{"compound": "reduced-density amorphous InGaZnO4 (ρ = 5.24 g cm⁻³)", "system": "O vacancy holding one H (charge 0; as H on metal; the missing O was bonded to 2 In and 1 Zn; nearest metals In at 1.8 Å, In at 1.9 Å, Zn at 2.2 Å, Zn at 2.5 Å and In at 3.5 Å)", "method": "HSE", "remark": "not checked against measurements; a learned potential made the glass", "Eq − ½(E_(q−1) + E_(q+1)) (> 0: charge state q never stable) [eV]": 1.22}
{"compound": "the reaction Ru(Me-amd)(CO)* → Ru(Me-amd)* + CO* on Ru/Si-terminated CsCl-type RuSi(110)", "system": "Me-amd: N,N'-dimethylacetamidinate", "method": "RPBE//rev-vdW-DF2", "remark": "this method puts whole depositions too far uphill", "ΔrE for separately adsorbed species [eV]": 0.24}
{"compound": "single W atom on free-standing graphene with a six-atom hole (one ring)", "method": "RPBE on r2SCAN+rVV10 geometries", "remark": "the same calculation in r2SCAN+rVV10 missed its lab check", "E_ads at the most favorable site, referenced to the isolated atom, positive for binding [eV]": 9.15, "energy at the most stable site relative to an adatom on the pristine sheet [eV]": -9.10}
{"compound": "amorphous Si3N4 bearing 4.3 NH2 groups and 4.3 NH groups per square nanometer", "system": "surface N atom (bonded to 3 Si; 3.7 Å below the adsorbate-free surface's top heavy atom) beside intact adsorbed Mo(NMe2)4, adsorbed at a surface density of 0.86 × 10¹⁴ per cm²", "method": "HSE06 ΔSCF on r2SCAN+rVV10 geometries", "remark": "its lab check passed, but had no case like this; one small patch, and a learned potential made the glass; the surface is metastable, as it has a lower form; partly dissociated, with a bond stretched by over 18%; a bond of the surface opens", "N 1s binding energy (referenced to the vacuum level of the adsorbate-free surface, calibrated to one measured line) [eV]": 401.31, "N 1s chemical shift referenced to the substrate's own N 1s line [eV]": 0.24}
{"compound": "HCOOH(ads) → COOH(ads) + H(ads) on Mo(110) at a Br precoverage of 5.3 nm⁻²", "system": "lateral cell area: 1.12 nm²", "method": "r2SCAN+rVV10//rev-vdW-DF2", "remark": "the same calculation in rev-vdW-DF2 missed its lab check on clean surfaces' barriers; the barrier may be too high, as the path starts above the reactants' lowest state; the layer rearranges into a higher form than its reference, and a lower one may exist; any barrier to entering the layer is left out", "saddle-point energy with respect to the gaseous reactant [eV]": -0.83}
{"compound": "Al2O3(0001) (α phase, clean surface)", "system": "Cl atom (bonded to Al of the surface; Cl-surface Al 2.12 Å) of the adsorbed product of the step HfCl3* → HfCl2* + Cl* (earlier: HfCl4 dissociates at its bond to Cl), adsorbed at a surface density of 0.73 × 10¹⁴ per cm²", "method": "HSE06 ΔSCF on r2SCAN+rVV10 geometries", "remark": "its lab check passed, but had no case like this; the product may have lower forms", "Cl 2p3/2 binding energy (referenced to the vacuum level of the adsorbate-free surface, calibrated to one measured line) [eV]": 202.77}
{"compound": "Ta adatom on (11-20)-oriented C40 TaSi2 with a mixed Si/Ta outermost layer", "system": "unreconstructed surface, lowest-energy termination", "method": "r²SCAN", "remark": "not checked against measurements; a lower path may exist; uses lower magnetic states in which it wasn't relaxed; this ideal face wouldn't be stable in equilibrium", "ν0 across [001] from the Vineyard formula [THz]": 1.6, "size of the imaginary frequency along the reaction coordinate at the transition state, jump across [001] [THz]": 1.6}
{"compound": "conversion of adsorbed CH3C(O)NCH and adsorbed oxygen into adsorbed CH3C(O)NC and adsorbed OH on Ru(10-15)", "method": "harmonic transition-state theory on rev-vdW-DF2", "remark": "this method missed its lab check on barriers", "lg(kf/s⁻¹) at 200 °C, site-normalised, unit coverages": -1.2, "lg(kf/s⁻¹) at 300 °C, site-normalised, unit coverages": 1.3, "lg(kf/s⁻¹) at 400 °C, site-normalised, unit coverages": 3.1, "log₁₀(k_−1/s⁻¹), reverse step, per site with θ = 1 for each reacting adsorbate, T = 300 °C": 0.2}